DFT results

Q: What does r²SCAN give for the lanthanum nickel antimonide LaNi2Sb2 (space group C2/m, No. 12)?
A: The minimum nickel–antimony bond distance d_min is 2.50 angstrom and the minimum lanthanum–nickel bond distance d_min is 3.27 angstrom.